Computed values

Formula & Symmetry & System & Method & Remark & Result \\
\hline
Ga$_3$P$_2$As & I-4m2, no. 119 & neutral $\mathrm{V_{Ga}}$ defect (next to 4 P), 30-site supercell & DFT (PBE) & doubtful & net μ$_{spin}$ per cell 1.011 Bohr magnetons \\
(11-20)-oriented ordered Mg$_{0.25}$Zn$_{0.75}$O surface & P3m1, no. 156 & 6.4 Å thick & HSE06@PBE & - & conduction band minimum below the vacuum level 3.68 eV \\